First-principles data

* CdGeK2Se4 [#121], (100) slab, thickness t = 11.9 Å: r²SCAN+D3(BJ) (remark: doubtful: it includes the strain energy of another functional's geometry) γ_surf 0.37 J/m^2